Calculated properties

Compound & System & Theory & Remark & Total spin magnetization in charge state -2 [μB] \\
\hline
O vacancy with added NH near the interface of nitrided SiO2 on the polar faces of 4H-SiC & d = 0.9 Å into nitrided a-SiO$_2$, interface 1 (4H-SiC Si face, (0001)) & HSE06 & one site in one model; the passivant doesn't stay bonded at the defect & 0.00 \\